Formula & Method & Remark & ΔH_rxn(298 K) [eV] \\
\hline
reaction Rh(CH2CHCH2)(CO)2(g) + 3/2 N2H4(g) → Rh(s) + 3 HCN(g) + 2 CO(g) + 4 H2(g) & ωB97M-V with measured sublimation enthalpies & this method missed its lab check & 2.41 \\